Relaxed structures from a DFT study of Fe on Al's site at the As core of the 90° Shockley partial in AlAs (F-43m)

They can include metastable forms and reference structures, such as a clean host or a free molecule. Learned potentials proposed many of the starting structures, and made any amorphous part.

The defect in the dipole's cell (Al287As288Fe, net moment 5 μB), relaxed in r2SCAN:
576
Lattice="19.6482 -19.728 0.0167 22.0094 19.728 -0.0284 0 0 16.0645" pbc="T T T"
Al 22.735 -16.023 0.014
As 22.634 -13.562 0.007
Al 18.008 -12.735 0.009
As 10.991 -10.262 0.019
As 17.98 -10.27 0.006
Al 20.302 -9.452 0.004
As 20.341 -6.989 0.004
As 27.23 -7.002 0.003
Al 22.661 -6.162 0.002
Al 29.54 -6.209 0.023
Al 8.618 -6.123 0.014
As 29.605 -3.752 0.024
As 36.269 -3.792 -0.005
As 8.533 -3.656 0.015
As 22.79 -3.699 -0.002
Al 3.816 -2.865 0.011
Al 18.213 -2.876 -0.002
Al 25.115 -2.865 -0.005
As 18.568 -0.429 -0.006
Al 1.105 0.417 0.014
As 35.479 2.841 0.009
As 21.197 2.874 -0.006
Al 16.678 3.748 -0.005
Al 23.535 3.71 -0.004
As 30.656 6.122 0.03
As 16.741 6.189 0.004
As 23.64 6.171 -0.001
Al 19.047 6.997 -0.001
Al 25.975 6.983 0.007
Al 32.992 6.974 0.002
As 12.156 9.429 -0.008
As 19.064 9.449 0.006
As 26.005 9.451 0
Al 14.457 10.229 0.029
Al 21.367 10.28 -0.004
Al 28.333 10.28 0.011
As 21.323 12.741 -0.008
As 28.306 12.751 -0.006
Al 16.716 13.491 -0.002
Al 23.632 13.566 -0.012
As 23.515 16.026 -0.024
Al 18.876 16.833 -0.023
As 3.448 -0.417 0.074
Al 7.991 0.429 0.054
Al 30.668 3.633 0.115
As 14.425 12.672 0.078
Al 31.913 -2.965 0.235
Al 14.079 0.632 0.161
As 32.414 -0.558 0.777
Al 11.519 0.641 1.535
As 34.751 -0.608 1.736
As 12.252 -3.596 1.87
As 28.91 -0.525 1.945
Al 24.382 0.421 1.938
As 10.963 2.98 1.934
As 16.978 -16.843 2.011
Al 19.289 -16.017 2.017
As 19.175 -13.559 2.015
As 26.066 -13.521 1.992
Al 14.488 -12.75 2.018
Al 21.484 -12.739 2.014
As 14.483 -10.269 2.013
As 21.45 -10.28 2.01
As 28.338 -10.272 1.999
Al 23.756 -9.452 2.011
Al 30.652 -9.514 2.012
Al 9.828 -9.407 2.033
Al 16.817 -9.446 2.016
As 30.64 -7.084 2.02
As 16.859 -6.976 2.019
As 23.784 -6.998 2.009
As 9.838 -6.911 2.022
Al 19.198 -6.162 2.013
Al 26.093 -6.192 2.007
Al 12.189 -6.085 1.956
As 5.037 -3.668 2.026
As 19.331 -3.699 2.016
As 26.182 -3.74 2.001
Al 35.128 -3.031 2.015
Al 21.674 -2.862 2.003
Al 28.482 -2.932 2.017
Al 14.682 -2.848 1.981
As 22.02 -0.412 1.986
Al 17.508 0.42 2.011
Al 39.315 0.43 1.969
As 4.233 2.87 2
As 17.755 2.873 2.005
As 24.704 2.872 1.991
Al 34.191 3.617 2.016
Al 20.072 3.705 2.004
Al 27.083 3.664 2.004
Al 6.489 3.764 1.97
Al 13.241 3.817 2.003
As 27.149 6.14 2.008
As 34.169 6.11 1.998
As 13.295 6.242 2.007
As 20.177 6.163 2.008
Al 8.711 7.02 1.96
Al 15.608 6.995 2.017
Al 22.491 6.997 2.007
Al 29.497 6.954 2.047
As 15.612 9.435 2.032
As 29.516 9.445 2.019
As 22.523 9.46 2.006
Al 17.909 10.257 2.015
Al 24.843 10.287 2.007
As 17.866 12.709 2.015
As 24.813 12.754 1.999
Al 20.155 13.55 2.001
Al 27.134 13.593 2.004
As 20.035 16.008 1.986
Al 22.322 16.849 1.982
As 21.99 19.304 1.983
Al 32.925 -6.28 2.124
Al 7.362 -2.792 2.058
As 15.187 -0.422 2.056
Al 4.656 0.427 2.052
As 31.83 2.791 2.12
As 7.052 -0.339 2.174
As 32.869 -3.848 2.272
Fe 31.082 0.468 2.572
As 11.814 -0.414 3.747
Al 11.183 -2.799 3.938
As 38.107 -0.42 3.918
Al 27.751 0.376 3.884
Al 35.713 0.414 3.863
As 20.445 -16.853 4.022
Al 22.744 -16.024 4.028
As 15.681 -13.567 4.02
As 22.63 -13.569 4.022
Al 18.005 -12.743 4.022
Al 24.926 -12.74 4.018
As 10.992 -10.275 4.034
As 17.981 -10.279 4.019
As 24.885 -10.291 4.017
Al 20.303 -9.458 4.019
Al 27.187 -9.49 4.011
Al 13.317 -9.408 4.014
As 27.184 -7.055 4.017
As 20.343 -6.996 4.016
As 13.339 -6.916 3.996
Al 29.498 -6.326 4.028
Al 22.66 -6.164 4.014
Al 15.697 -6.127 4.023
Al 8.681 -6.02 4.036
As 29.478 -3.915 4.014
As 36.275 -3.767 4.041
As 15.798 -3.653 4.031
As 22.786 -3.705 4.01
As 8.707 -3.499 4.041
Al 3.794 -2.873 4.024
Al 18.185 -2.859 4.018
Al 25.106 -2.877 4.004
As 3.454 -0.42 4.013
As 25.419 -0.426 3.972
Al 1.127 0.421 3.995
Al 20.903 0.421 4.013
As 28.24 2.817 4.023
As 14.33 2.879 3.981
As 21.207 2.873 4.007
As 35.453 2.862 3.999
As 7.561 3.016 4.004
Al 16.634 3.699 4.015
Al 23.546 3.704 3.999
Al 37.79 3.696 3.985
Al 9.851 3.804 3.988
As 9.857 6.241 3.964
As 16.724 6.154 4.022
As 23.652 6.17 4.008
Al 12.154 7.026 4.015
Al 19.031 6.977 4.016
Al 25.986 6.992 4.01
Al 32.993 6.958 4.012
As 19.055 9.432 4.018
As 12.15 9.458 4.018
As 26.025 9.468 4.01
Al 14.464 10.218 4.046
Al 21.358 10.27 4.014
Al 28.356 10.313 4.019
As 21.316 12.73 4.008
As 28.359 12.804 4.007
Al 16.717 13.507 4.03
Al 23.622 13.558 4.004
As 23.499 16.016 3.991
Al 18.872 16.856 3.982
As 18.542 -0.411 4.058
Al 14.094 0.42 4.075
Al 30.662 3.597 4.108
As 30.656 6.097 4.075
As 14.443 12.651 4.086
Al 31.677 -2.997 4.277
Al 8.038 0.618 4.281
As 31.152 -0.6 4.803
Al 10.35 0.616 5.411
As 28.859 -0.622 5.823
As 34.799 -0.478 5.92
Al 39.298 0.419 5.931
As 10.985 2.941 5.95
As 16.96 -16.853 6.022
Al 19.278 -16.028 6.03
As 19.167 -13.567 6.032
As 26.062 -13.523 6.04
Al 14.512 -12.729 6.028
Al 21.479 -12.746 6.032
As 14.492 -10.256 6.018
As 21.443 -10.287 6.029
As 28.338 -10.272 6.02
Al 23.749 -9.459 6.023
Al 30.647 -9.497 6.046
Al 9.829 -9.41 6.04
Al 16.825 -9.443 6.024
As 16.867 -6.978 6.018
As 23.772 -7.007 6.026
As 9.84 -6.915 6.039
Al 19.203 -6.163 6.022
Al 26.081 -6.213 6.026
Al 12.187 -6.072 6.024
As 26.149 -3.766 6.026
As 5.006 -3.704 6.024
As 19.336 -3.703 6.016
As 12.248 -3.58 6.028
Al 28.457 -3.031 6.014
Al 21.677 -2.866 6.017
Al 35.116 -2.94 6.032
Al 7.316 -2.813 6.035
As 22.027 -0.418 6.013
Al 24.357 0.433 5.991
As 4.215 2.874 6.027
As 17.751 2.866 6.021
As 24.688 2.882 6.013
Al 13.268 3.744 5.998
Al 20.07 3.696 6.015
Al 27.053 3.687 6.002
Al 34.274 3.686 6.044
Al 6.483 3.759 6.039
As 13.293 6.189 6.005
As 20.176 6.157 6.021
As 27.139 6.157 6.024
As 34.197 6.156 6.021
Al 8.712 7.014 5.987
Al 15.597 6.982 6.032
Al 22.492 6.988 6.016
As 22.52 9.45 6.019
As 29.512 9.457 6.033
Al 17.91 10.244 6.027
Al 24.839 10.273 6.017
As 17.875 12.693 6.025
As 24.801 12.736 6.011
Al 20.157 13.555 6.013
Al 27.119 13.567 6.01
As 20.035 16.018 5.993
Al 22.324 16.856 5.997
As 22.008 19.316 5.972
As 30.641 -7.063 6.054
Al 32.941 -6.29 6.109
Al 14.661 -2.801 6.062
As 6.748 -0.412 6.108
Al 4.473 0.414 6.066
Al 17.382 0.421 6.072
Al 29.482 6.974 6.055
As 15.609 9.426 6.051
As 32.9 -3.856 6.188
As 14.998 -0.353 6.194
As 31.948 2.824 6.168
Al 32.566 0.427 6.483
As 10.216 -0.41 7.691
Al 10.833 -2.793 7.94
Al 27.923 0.407 7.917
Al 35.956 0.394 7.88
As 20.434 -16.856 8.041
Al 22.73 -16.023 8.046
As 15.681 -13.56 8.041
As 22.633 -13.562 8.041
Al 18.006 -12.737 8.042
Al 24.92 -12.699 8.034
As 17.978 -10.272 8.038
As 24.897 -10.251 8.033
Al 20.301 -9.452 8.037
Al 27.207 -9.451 8.027
Al 13.323 -9.435 8.031
As 13.367 -6.959 8.009
As 20.339 -6.988 8.036
As 27.228 -6.999 8.035
Al 15.716 -6.154 8.03
Al 22.659 -6.16 8.034
Al 8.608 -6.131 8.049
As 36.273 -3.794 8.021
As 15.851 -3.695 8.024
As 22.786 -3.697 8.031
Al 3.811 -2.866 8.042
Al 18.212 -2.871 8.03
Al 25.11 -2.863 8.025
As 18.587 -0.429 8.02
As 25.536 -0.417 7.96
As 38.266 -0.434 7.975
Al 1.101 0.416 8.046
Al 20.907 0.424 8.009
As 35.477 2.83 8.038
As 7.628 2.878 8.014
As 21.204 2.875 8.025
As 28.242 2.851 8.005
As 14.411 3.017 8.019
Al 23.538 3.71 8.021
Al 37.799 3.703 8.017
Al 9.878 3.774 7.96
Al 16.695 3.765 8.031
As 9.855 6.214 7.985
As 16.759 6.204 8.038
As 23.641 6.17 8.029
Al 12.159 6.991 8.014
Al 19.057 7.007 8.032
Al 25.974 6.98 8.033
Al 32.989 6.963 8.031
As 12.155 9.427 8.023
As 26.002 9.447 8.031
As 19.069 9.457 8.037
Al 21.37 10.284 8.028
Al 28.329 10.273 8.041
As 21.323 12.743 8.023
As 28.299 12.741 8.025
Al 16.718 13.488 8.029
Al 23.631 13.565 8.02
As 23.511 16.025 8.007
Al 18.88 16.83 8.008
As 10.989 -10.271 8.053
Al 29.539 -6.213 8.056
As 29.603 -3.751 8.054
As 8.516 -3.673 8.05
As 3.44 -0.418 8.107
Al 7.925 0.403 8.077
Al 30.639 3.624 8.119
As 30.652 6.111 8.066
Al 14.458 10.224 8.061
As 14.428 12.667 8.105
Al 31.921 -3.016 8.257
Al 13.975 0.621 8.283
As 32.479 -0.612 8.783
Al 11.651 0.612 9.389
As 34.782 -0.617 9.785
As 12.259 -3.581 9.889
As 16.981 -16.845 10.045
As 19.175 -13.559 10.048
As 26.066 -13.526 10.025
Al 14.477 -12.768 10.05
Al 21.485 -12.737 10.047
As 14.476 -10.283 10.044
As 21.452 -10.277 10.043
As 28.337 -10.273 10.03
Al 16.812 -9.453 10.047
Al 30.652 -9.519 10.043
Al 23.758 -9.447 10.044
As 16.856 -6.982 10.05
As 23.788 -6.99 10.041
Al 19.194 -6.164 10.045
Al 26.099 -6.182 10.039
Al 12.19 -6.068 9.984
As 19.329 -3.7 10.048
As 26.194 -3.721 10.034
Al 21.67 -2.861 10.037
Al 14.7 -2.821 10.012
As 28.841 -0.474 9.98
As 22.016 -0.41 10.02
Al 24.368 0.427 9.971
Al 39.324 0.43 10.002
As 4.227 2.868 10.032
As 10.971 2.936 9.955
As 17.775 2.872 10.037
As 24.697 2.877 10.026
Al 34.196 3.579 10.049
Al 20.081 3.707 10.038
Al 27.069 3.676 10.035
Al 6.486 3.755 9.996
Al 13.234 3.804 9.998
As 27.144 6.147 10.041
As 34.149 6.079 10.032
As 13.299 6.236 10.037
As 20.183 6.166 10.04
Al 8.71 7.018 9.989
Al 15.608 6.995 10.045
Al 22.495 6.999 10.039
As 22.524 9.461 10.038
Al 17.91 10.258 10.046
Al 24.843 10.285 10.038
As 17.867 12.71 10.048
As 24.811 12.751 10.031
Al 20.157 13.549 10.033
Al 27.131 13.59 10.035
As 20.037 16.007 10.018
Al 22.325 16.849 10.015
As 21.999 19.304 10.022
Al 19.292 -16.017 10.051
Al 9.829 -9.407 10.064
As 30.643 -7.089 10.05
As 9.841 -6.911 10.053
As 5.03 -3.673 10.057
Al 35.147 -3.048 10.051
Al 28.504 -2.933 10.052
Al 7.354 -2.797 10.091
As 15.279 -0.426 10.082
Al 4.644 0.423 10.091
Al 17.552 0.413 10.055
Al 29.491 6.956 10.079
As 15.614 9.436 10.064
As 29.515 9.445 10.051
Al 32.934 -6.303 10.157
As 7.026 -0.348 10.218
As 31.763 2.78 10.182
As 32.888 -3.87 10.298
Al 31.076 0.406 10.513
As 11.802 -0.395 11.699
Al 27.707 0.41 11.943
Al 35.739 0.415 11.919
Al 24.928 -12.74 12.047
As 24.885 -10.29 12.048
Al 27.188 -9.491 12.041
Al 13.316 -9.409 12.044
As 27.185 -7.053 12.048
As 20.343 -6.995 12.048
As 13.338 -6.916 12.022
Al 22.66 -6.162 12.047
As 29.489 -3.919 12.044
As 22.786 -3.702 12.042
Al 25.107 -2.877 12.04
Al 11.197 -2.768 11.954
As 25.398 -0.422 12.013
As 38.121 -0.423 11.952
Al 1.135 0.421 12.038
Al 14.091 0.402 12.035
As 14.329 2.869 11.99
As 21.211 2.876 12.046
As 35.455 2.858 12.037
As 7.565 3.01 12.03
Al 16.628 3.695 12.03
Al 23.547 3.71 12.04
Al 37.795 3.697 12.017
Al 9.856 3.8 11.97
As 9.857 6.239 11.991
As 16.725 6.151 12.05
As 23.652 6.174 12.044
Al 12.155 7.025 12.035
Al 19.031 6.976 12.045
Al 25.985 6.995 12.049
Al 32.991 6.955 12.049
As 19.056 9.432 12.05
As 12.151 9.457 12.049
As 26.025 9.47 12.044
Al 21.359 10.27 12.046
As 21.317 12.73 12.041
As 28.361 12.807 12.037
Al 23.623 13.557 12.037
As 23.501 16.016 12.026
Al 18.878 16.851 12.018
As 20.449 -16.853 12.057
Al 22.748 -16.025 12.061
As 15.679 -13.568 12.053
As 22.632 -13.569 12.055
Al 18.005 -12.742 12.054
As 10.991 -10.278 12.065
As 17.981 -10.279 12.051
Al 20.302 -9.457 12.051
Al 29.501 -6.336 12.058
Al 15.697 -6.131 12.055
Al 8.684 -6.015 12.062
As 36.281 -3.772 12.082
As 15.803 -3.661 12.06
As 8.715 -3.496 12.067
Al 3.796 -2.874 12.057
Al 18.187 -2.858 12.052
As 3.466 -0.419 12.066
As 18.58 -0.415 12.102
Al 20.923 0.423 12.059
As 28.217 2.836 12.068
As 30.649 6.107 12.111
Al 14.465 10.214 12.079
Al 28.355 10.318 12.05
As 14.447 12.647 12.126
Al 16.721 13.502 12.065
Al 30.631 3.621 12.186
Al 31.701 -3.041 12.304
Al 8.048 0.613 12.304
As 31.187 -0.623 12.836
Al 10.384 0.629 13.384
As 28.878 -0.62 13.825
As 14.492 -10.254 14.049
Al 12.189 -6.076 14.05
As 19.338 -3.704 14.05
As 12.248 -3.584 14.048
Al 28.47 -3.041 14.047
As 34.805 -0.478 13.954
Al 24.357 0.436 14.044
Al 39.302 0.42 13.97
As 17.739 2.868 14.049
As 10.973 2.954 13.959
Al 13.252 3.749 13.982
Al 20.065 3.697 14.049
As 13.292 6.191 14.031
Al 8.715 7.014 14.011
As 24.804 12.739 14.044
Al 20.158 13.554 14.047
Al 27.124 13.57 14.041
As 20.037 16.017 14.031
Al 22.326 16.856 14.032
As 22.01 19.315 14.008
As 16.963 -16.852 14.055
Al 19.281 -16.026 14.062
As 19.168 -13.566 14.064
As 26.066 -13.522 14.071
Al 14.512 -12.727 14.062
Al 21.48 -12.745 14.063
As 21.445 -10.285 14.061
As 28.339 -10.273 14.051
Al 23.751 -9.458 14.054
Al 30.649 -9.498 14.076
Al 9.829 -9.407 14.072
Al 16.826 -9.444 14.058
As 30.641 -7.064 14.087
As 16.868 -6.979 14.051
As 23.774 -7.005 14.057
As 9.841 -6.912 14.067
Al 32.94 -6.287 14.145
Al 19.204 -6.164 14.056
Al 26.085 -6.212 14.059
As 26.157 -3.762 14.056
As 5.014 -3.7 14.057
Al 21.678 -2.866 14.053
Al 35.116 -2.939 14.071
Al 7.328 -2.818 14.058
Al 14.66 -2.826 14.087
As 22.032 -0.418 14.061
Al 4.506 0.417 14.112
Al 17.401 0.422 14.091
As 4.226 2.875 14.061
As 24.686 2.885 14.054
Al 27.05 3.691 14.066
Al 34.273 3.69 14.083
Al 6.492 3.76 14.061
As 20.173 6.158 14.054
As 27.138 6.16 14.062
As 34.198 6.159 14.055
Al 15.596 6.98 14.057
Al 22.49 6.989 14.052
Al 29.48 6.984 14.096
As 15.609 9.424 14.086
As 22.52 9.451 14.053
As 29.51 9.466 14.064
Al 17.91 10.242 14.059
Al 24.84 10.275 14.052
As 17.876 12.691 14.062
As 32.899 -3.852 14.238
As 6.799 -0.41 14.164
As 15.002 -0.371 14.171
As 31.947 2.826 14.201
Al 32.587 0.435 14.548
As 10.355 -0.386 15.726
Al 35.95 0.4 15.922
As 13.367 -6.956 16.039
Al 10.863 -2.808 15.976
As 25.56 -0.422 15.987
As 38.261 -0.432 16.005
Al 20.898 0.423 16.05
Al 27.965 0.392 15.995
As 28.267 2.843 16.045
As 7.636 2.889 16.049
As 14.353 3.029 16.046
Al 37.798 3.708 16.046
Al 9.878 3.789 15.969
As 9.857 6.223 16.017
Al 12.162 6.995 16.041
As 20.438 -16.854 16.073
As 15.685 -13.555 16.073
Al 24.921 -12.698 16.064
As 24.898 -10.251 16.064
Al 27.208 -9.452 16.058
Al 13.326 -9.432 16.063
Al 15.718 -6.156 16.063
As 15.849 -3.694 16.059
